Computed values

formula; case; method; remark; ⁶⁷Zn quadrupole coupling C_Q (eQV_zz/h) [MHz]
amorphous InGaZnO4 with a low mass density of 5.53 g cm⁻³; "Zn atom (bonded to 4 O; 3.70 Å from the defect) at an O vacancy (charge +2; the missing O was bonded to 2 In and 1 Zn; nearest metals Zn at 2.8 Å, In at 2.9 Å, Zn at 3.2 Å, In at 3.3 Å and Ga at 3.6 Å)"; HSE06 on r²SCAN geometries; "such values missed their lab check; a learned potential made the glass"; 11.7